Simulation summary

Pt (111) bonded to LiYF4 (112) by r²SCAN+rVV10 → interface spacing 2.27 Å
Cd(0001) on Si-ended La2SiO5(010) (X1 oxyorthosilicate structure) by r²SCAN+rVV10 → interface spacing 2.33 Å
Sn (100) bonded to MgWO4 (−111) by r²SCAN+rVV10 → interface spacing 2.32 Å
Pt (001) bonded to baddeleyite-structured ZrO2 (−111) by r²SCAN+rVV10 → interface spacing 1.57 Å
Au (111) bonded to BaSO4 (001) by r²SCAN+rVV10 → interface spacing 2.50 Å
Rh (111) bonded to ZnTiO3 (0001) by r²SCAN+rVV10 → interface spacing 1.96 Å
TiN (001) bonded to rutile-structured TiO2 (100) by r²SCAN+rVV10 → interface spacing 2.06 Å
Sn (100) bonded to SnO2 (101) by r²SCAN+rVV10 → interface spacing 2.09 Å